Calculated properties

Compound & Space group & System & Method & Net magnetic moment [μB/atom] \\
\hline
hexagonal Mn$_3$ZnC$_2$ & P6$_3$/mmc, no. 194 & spins ferromagnetic & r²SCAN & 1.2 \\